the gas-phase ion-pair formation e⁻ + Si(NMe2)(OEt) → Si(OEt)⁻ + NMe2⁺ (rearranged) + e⁻ was studied in B2GP-PLYP-D3(BJ)//ωB97X-D3(BJ) (remark: not checked against measurements), where its minimum energy thermochemically required for the reaction at 0 K equals 9.31 eV.
Within DFT-r2SCAN, Re impurity in V2N (divanadium nitride) (space group #162) (chemical potentials bounded by the elemental phases or spontaneous vacancy formation, competing compounds not considered) (remark: not checked against measurements) is found to have an equilibrium activation energy for diffusion by the interstitial mechanism, relative to its most stable site (V-rich limit) of 5.98 eV and an equilibrium activation energy for diffusion by the interstitial mechanism, relative to its most stable site (N-rich limit) of 7.62 eV.
a Si vacancy near the interface of nitrided SiO2 on Si0.75Ge0.25(110) strained to Si (2.7 Å from interface 1 on the Si0.75Ge0.25 side, at a site with 2 Ge and 2 Si nearest neighbours) was studied in TASK (remark: one site in one model; a nearby site is lower; a lower state of another sort isn't counted; the defect moves or rebonds away from this site; includes a wider rearrangement of the stack; its rebonding leaves an atom further out short of a bond; the same calculation in HSE06 missed its lab check), where its U_eff (q = -1) equals 0.16 eV.
The P–P complex (PSi–PGe) in zinc-blende Si0.5Ge0.5 (an ordered alloy, charge +1, C3v symmetry, atom: the defect's P nearest to Si, with 3 Si and 1 P as neighbours) was studied in DFT-r2SCAN, where its single-atom spring constant k_max along the stiffest direction with all other atoms clamped equals 12.6 eV/Å², its on-site force constant along the intermediate principal axis (all other atoms fixed) equals 12.6 eV/Å² and its minimum principal value of the onsite force-constant tensor Φ_ii (all other atoms clamped) equals 5.69 eV/Å².
Within DFT-HSE06, the S–Hf complex (SO–HfSi) in alpha-quartz silicon dioxide (space group #154) (charge -1, spin 1/2, about C1 symmetry, nucleus: Hf with 3 O at 1.94 to 1.97 Å and 1 S at 2.42 Å, part of the defect and with the most spin) (remark: this charge is never the stable one) is found to have a net spin within the atom's Voronoi cell of 0.413 electrons, an integrated s spin density inside the atomic PAW sphere of 0.009 electrons, a l = 1 component of the spin population in the atom's PAW sphere of 0.010 electrons and a d-orbital spin population in the atom's PAW sphere of 0.245 electrons.
the abstraction TS for Ga(C2H5)3(g) + CF3(g) → Ga(C2H4)(C2H5)2(g) + CHF3(g) (on the doublet surface) was studied in ωB97X-D3(BJ), where its imaginary frequency ν‡ (absolute value) equals 1475 cm⁻¹, its net Hirshfeld charge on the first reactant moiety equals 0.00 e and its net spin population (α − β) on the first reactant moiety equals 0.49.
a vacant O site with H introduced at the defect near the boundary between Si4O5N2 and (001)-oriented Si (4.7 Å into the a-Si4O5N2 from interface 1) was studied in TASK (remark: one site in one model; shallow levels aren't counted), where its thermodynamically stable charge state with the Fermi level at the Si valence band maximum equals 1 e and its q at E_F = E_CBM of Si equals 0.00 e.
Within DFT-PBEsol, the band of the rock of CH3 bonded to Pt (the lower in wavenumber of 2 such; one mode per cell) at the reacting site after the step Pt(MeCp)Me3 → Pt(MeCp)Me2* + Me* on adsorbate-free Mo(110) (1.1 nm² surface cell) (remark: not checked against measurements; other bonds also changed, which the equation doesn't show; the product may have lower forms) is found to have an IR intensity per cell with the field normal to the surface of 0.3 km/mol.